Cs2U3PuO12 [R-3m] by r²SCAN shifted to the HSE06 gap → photon energy hν at the 1 per micron onset of direct absorption 3.25 eV, computed offset of the absorption onset above the band gap 0.04 eV, photon energy hν at the 10 per micron onset of direct absorption 4.76 eV, α at 589 nm (direct transitions only) 0.00 per μm, ideal PCE at 0.5 μm absorber thickness (direct transitions only) 1.6 %
Cl1 Cs1 Fe3 K2 O14 P4 [P-1, no. 2] by r²SCAN+U shifted to the HSE06 gap → photon energy hν at the 1 per micron onset of direct absorption 4.30 eV, computed offset of the absorption onset above the band gap 0.33 eV, photon energy hν at the 10 per micron onset of direct absorption 6.26 eV, α at 589 nm (direct transitions only) 0.00 per μm, ideal PCE at 0.5 μm absorber thickness (direct transitions only) 0.0 %
C8H10Cl2O2Ru [P-1, no. 2] by r²SCAN+rVV10 shifted to the HSE06 gap → photon energy hν at the 1 per micron onset of direct absorption 3.82 eV, computed offset of the absorption onset above the band gap 0.24 eV, photon energy hν at the 10 per micron onset of direct absorption 4.36 eV, α at 589 nm (direct transitions only) 0.00 per μm, ideal PCE at 0.5 μm absorber thickness (direct transitions only) 0.3 %
Ba2 O5 U1 [C2/c, no. 15] by r²SCAN shifted to the HSE06 gap with spin–orbit coupling → photon energy hν at the 1 per micron onset of direct absorption 4.16 eV, computed offset of the absorption onset above the band gap 0.38 eV, photon energy hν at the 10 per micron onset of direct absorption 5.06 eV, α at 589 nm (direct transitions only) 0.00 per μm, ideal PCE at 0.5 μm absorber thickness (direct transitions only) 0.1 %
K1 P1 S5 Zr1 [C2/m, no. 12] by r²SCAN+rVV10 shifted to the HSE06 gap → photon energy hν at the 1 per micron onset of direct absorption 2.94 eV, computed offset of the absorption onset above the band gap 0.26 eV, photon energy hν at the 10 per micron onset of direct absorption 3.10 eV, α at 589 nm (direct transitions only) 0.00 per μm, ideal PCE at 0.5 μm absorber thickness (direct transitions only) 4.9 %
Bi1 O4 V1 [C2, no. 5] by r²SCAN shifted to the HSE06 gap → photon energy hν at the 1 per micron onset of direct absorption 4.43 eV, computed offset of the absorption onset above the band gap 0.16 eV, photon energy hν at the 10 per micron onset of direct absorption 4.82 eV, α at 589 nm (direct transitions only) 0.00 per μm, ideal PCE at 0.5 μm absorber thickness (direct transitions only) 0.0 %
Ca1 F1 Li1 Nb2 O6 [I-4m2, no. 119] by r²SCAN shifted to the HSE06 gap → photon energy hν at the 1 per micron onset of direct absorption 4.16 eV, computed offset of the absorption onset above the band gap 0.75 eV, photon energy hν at the 10 per micron onset of direct absorption 5.08 eV, α at 589 nm (direct transitions only) 0.00 per μm, ideal PCE at 0.5 μm absorber thickness (direct transitions only) 0.0 %
Cl2 H8 N4 Zn1 [C2/m, no. 12] by r²SCAN+rVV10 shifted to the HSE06 gap → photon energy hν at the 1 per micron onset of direct absorption 6.78 eV, computed offset of the absorption onset above the band gap 0.40 eV, photon energy hν at the 10 per micron onset of direct absorption 7.22 eV, α at 589 nm (direct transitions only) 0.00 per μm, ideal PCE at 0.5 μm absorber thickness (direct transitions only) 0.0 %